Task: estimate the PET-OMat-S (machine-learned potential) result for NbSn₃S₄Se₄ in Pm, monoclinic (remark: doubtful: it includes the strain energy of another functional's geometry).
Answer: formation energy -0.29 eV per atom

Q: What does r2SCAN give for ThIrGa in P6̄2m, hexagonal?
A: The unit-cell edge length a is 7.227 Å, the c lattice constant is 4.088 Å, the density is 13.31 g/cm^3 and the average nearest-neighbor distance is 2.803 Å.
Experiment gives ThIrGa (P-62m) a = 7.218 Å (Fe2P type, along a).

Q: What does MACE-MPA-0+D3(BJ) (machine-learned potential) give for YSc4In2N7 in Cm?
A: The Hill-averaged shear modulus GH is 121.7 GPa, the Hill-averaged Young's modulus is 298.6 GPa, the Poisson's ratio (Hill) is 0.227, the polycrystalline longitudinal elastic wave velocity vl is 7.667 km/s, the aggregate shear-wave velocity VS is 4.555 km/s and the elastic-constant Debye temperature TD is 654.8 K.

Q: What does SevenNet-l3i5 (machine-learned potential) give for RuCoAl₂ in P4/mmm, tetragonal ((001)-plane biaxial strain: -2.4%)?
A: The E_strain is 15.02 meV atom⁻¹ and the average in-plane stress (tensile positive) is -7.978 GPa.

Q: What does r2SCAN give for trimolybdenum heptaantimonide in Im3̄m, cubic (pressurized to 3 GPa)?
A: The V/N is 21.7 Å^3/atom.

Task: estimate the PBE result for Cs₆O₂BrI in P4/mmm, tetragonal.
Answer: electron effective mass 0.33 m0

Q: What does vdW-DF-cx give for TaVO5 in Cmcm (remark: doubtful: it includes the strain energy of another functional's geometry)?
A: The formation energy is -2.59 eV per atom.

Task: estimate the GFN1-xTB (tight binding) result for Al₂PAs in R3m, rhombohedral (under uniaxial strain of -0.75% in the [112̄0] direction) (remark: without LO-TO splitting).
Answer: top zone-centre optical mode 394 cm⁻¹